Computed values

We ran r²SCAN on the (001) surface of SrPdGe3 in I4mm, no. 107 (top layer Sr, then Ge and, on the other side, top layer Pd, then 2 Ge) and found that its mean surface energy is 0.99 J/m² and its mean tensile surface stress averaged over directions is 0.1 N/m. We ran r²SCAN on the (001) surface of AgPtAsS2 in Cmc21, no. 36 (top layer S, then S and AgPt and, on the other side, top layer As, then AgPt) and found that its mean surface energy is 0.73 J/m² and its mean tensile surface stress averaged over directions is 1.1 N/m. We ran r²SCAN on the (100) surface of Mg6CrVO8 in P4/mmm (ending in Mg4O4 over Mg2CrVO4 and, on the other side, ending in Mg2CrVO4 over Mg4O4) and found that its mean surface energy is 0.92 J/m² and its mean tensile surface stress averaged over directions is 4.4 N/m. We ran r²SCAN on the (11-20) surface of Mg13Ir3 in R-3c, no. 167 (top layer 2 Mg, then Ir, 2 Mg and Mg and, on the other side, top layer 4 Mg, then 2 Mg) and found that its mean surface energy is 1.06 J/m² and its mean tensile surface stress averaged over directions is 1.3 N/m. We ran r²SCAN on the (11-21) surface of HoNiAl in P-62m, no. 189 (top layer 2 Ni, then 2 Ho and, on the other side, top layer NiAl, then Ho) and found that its mean surface energy is 1.45 J/m² and its mean tensile surface stress averaged over directions is 1.0 N/m. When the (011) surface of wurtz-kesterite Li2CoSnS4 (top layer 0.5 Li (out of LiS), then S and, on the other side, top layer Li0.5S (out of LiS), then CoS) is calculated with r²SCAN, the mean surface energy is 0.50 J/m², the filled surface states above valence top is 0.42 eV, the empty surface states below conduction bottom is 0.61 eV and the mean tensile surface stress averaged over directions is 0.1 N/m. We ran r²SCAN on the (110) surface of FeNiAl2 in P4/mmm, no. 123 (top layer 2 Al, then FeNi and, on the other side, top layer FeNi, then 2 Al) and found that its mean surface energy is 2.53 J/m² and its mean tensile surface stress averaged over directions is 2.0 N/m. We ran r²SCAN+rVV10 on the (001) surface of BiTe2 in C2/m (ending in Te over Bi) and found that its mean surface energy is 0.22 J/m², its cleavage energy is 27.8 meV/Å² and its mean tensile surface stress averaged over directions is 0.2 N/m. We ran r²SCAN on the (11-20) surface of ErMgPd in P-62m, no. 189 (top layer half a plane of Mg, then 2 Er and, on the other side, top layer half a plane of Mg, then 2 Mg) and found that its mean surface energy is 1.15 J/m² and its mean tensile surface stress averaged over directions is 1.4 N/m. When the (100) surface of CsCl-type ScCo (top layer Co, then Sc and, on the other side, top layer Sc, then Co) is calculated with r²SCAN, the mean surface energy is 2.16 J/m² and the mean tensile surface stress averaged over directions is 0.4 N/m. We ran r²SCAN on the (110) surface of Fe8N in I4/mmm (ending in 4 Fe over Fe4N and, on the other side, ending in Fe4N over 4 Fe) and found that its mean surface energy is 2.24 J/m² and its mean tensile surface stress averaged over directions is 1.6 N/m. When the (10-10) surface of Y6MnGe2S14 in P3, no. 143 (top layer S, then S and Y) is calculated with r²SCAN, the mean surface energy is 0.68 J/m², the filled surface states above valence top is 0.21 eV and the mean tensile surface stress averaged over directions is 1.3 N/m. We ran r²SCAN on the (10-11) surface of Hf2TlC in P63/mmc, no. 194 (top layer Hf, then C and, on the other side, top layer Tl, then Hf and C) and found that its mean surface energy is 1.99 J/m² and its mean tensile surface stress averaged over directions is 2.0 N/m. We ran r²SCAN on the (11-1) surface of Ba2LaTaO6 in C2/m, no. 12 (top layer O, then LaTaO2 and, on the other side, top layer O, then 2 Ba) and found that its mean surface energy is 0.92 J/m², its filled surface states above valence top is 0.49 eV and its mean tensile surface stress averaged over directions is 1.2 N/m. When the (10-11) surface of Rb4CdBr6 in R-3c (ending in Br over half a plane of Rb and Rb) is calculated with r²SCAN+rVV10, the mean surface energy is 0.33 J/m², the filled surface states above valence top is 0.12 eV and the mean tensile surface stress averaged over directions is 0.0 N/m. When the (041) surface of TaSe5 in Cmcm, no. 63 (top layer Se, then Se, Ta, 2 Se, Se and 2 Se and, on the other side, top layer Se, then Se, Se, Ta, Se, 2 Se, Se and 2 Se) is calculated with r²SCAN+rVV10, the mean surface energy is 0.25 J/m² and the mean tensile surface stress averaged over directions is 0.2 N/m. When the (331) surface of pyrochlore Lu2V2O7 in Fd-3m (ending in O over O, 2 Lu (out of Lu3VO4) and O and, on the other side, ending in LuVO4 (out of Lu3VO4) over 2 O) is calculated with r²SCAN, the mean surface energy is 1.11 J/m² and the mean tensile surface stress averaged over directions is 1.6 N/m. We ran r²SCAN+rVV10 on the (101) surface of BiIn2S4 in Imma, no. 74 (top layer In, then In and 4 S and, on the other side, top layer In, then 4 S) and found that its mean surface energy is 0.27 J/m² and its mean tensile surface stress averaged over directions is 1.4 N/m. We ran r²SCAN on the (10-11) surface of La2Au4SnBi in P-3m1 (ending in Au over Sn and Au and, on the other side, ending in Au over Au) and found that its mean surface energy is 0.91 J/m² and its mean tensile surface stress averaged over directions is 1.2 N/m. When the (111) surface of L12 Mn3Ge in Pm-3m, no. 221 (top layer Mn3Ge, then Mn3Ge) is calculated with r²SCAN, the mean surface energy is 1.33 J/m² and the mean tensile surface stress averaged over directions is 0.8 N/m. When the (110) surface of Hf3NbO in Pm-3m, no. 221 (top layer HfNbO, then 2 Hf and, on the other side, top layer 2 Hf, then HfNbO) is calculated with r²SCAN, the mean surface energy is 2.26 J/m² and the mean tensile surface stress averaged over directions is 2.0 N/m. When the (100) surface of RhIn2 in P4/mmm, no. 123 (top layer In, then RhIn and, on the other side, top layer RhIn, then In) is calculated with r²SCAN, the mean surface energy is 0.84 J/m² and the mean tensile surface stress averaged over directions is 2.3 N/m. We ran r²SCAN on the (0001) surface of Sc3Mg2In in P-3m1, no. 164 (top layer half a plane of Mg, then Sc) and found that its mean surface energy is 1.36 J/m² and its mean tensile surface stress averaged over directions is 0.8 N/m. We ran r²SCAN on the (101) surface of YZn12 in I4/mmm, no. 139 (top layer Zn, then 4 Zn and, on the other side, top layer Zn, then YZn4) and found that its mean surface energy is 1.07 J/m² and its mean tensile surface stress averaged over directions is 0.7 N/m.